[r2SCAN meta-GGA] amorphous 4:2:3 indium-gallium-zinc oxide, Zn atom (bonded to 5 O; 3.62 Å from the defect) at an O vacancy holding two H (charge 0; as two H on metals; the missing O was bonded to 2 In and 2 Ga; nearest metals Ga at 1.7 Å, Ga at 2.2 Å, In at 2.4 Å, In at 2.4 Å and Zn at 3.6 Å) (remark: such values missed their lab check; a learned potential made the glass): C_Q (e²qQ/h) of ⁶⁷Zn = 8.9 MHz, asymmetry parameter of the nuclear quadrupole interaction = 0.60
[r2SCAN meta-GGA] low-density a-InGaZnO4 (ρ = 5.53 g/cm³), Zn atom (bonded to 4 O at 1.96 to 2.09 Å), defect-free, quenched sample 7 (remark: such values missed their lab check; a learned potential made the glass): C_Q (e²qQ/h) of ⁶⁷Zn = -26.4 MHz, asymmetry parameter of the nuclear quadrupole interaction = 0.88
[LAK on r2SCAN geometries] amorphous 1:3:2 indium-gallium-zinc oxide, Zn atom (bonded to 5 O; 2.50 Å from the defect) at an O vacancy (charge +2; the missing O was bonded to 1 In, 1 Ga and 2 Zn; nearest metals In at 2.4 Å, Zn at 2.5 Å, Zn at 2.8 Å, Ga at 3.0 Å and Ga at 3.3 Å) (remark: such values missed their lab check; a learned potential made the glass): C_Q (e²qQ/h) of ⁶⁷Zn = 23.4 MHz
[r2SCAN meta-GGA] amorphous 1:1:2 indium-gallium-zinc oxide, Zn atom (bonded to 4 O; 2.48 Å from the defect) at interstitial H (charge -1; as H on metal; nearest metals Zn at 1.7 Å, In at 2.0 Å, Zn at 2.5 Å, Ga at 3.1 Å and Zn at 3.1 Å) (remark: such values missed their lab check; a learned potential made the glass; usually not the lowest form at this charge): C_Q (e²qQ/h) of ⁶⁷Zn = 23.9 MHz, asymmetry parameter of the nuclear quadrupole interaction = 0.28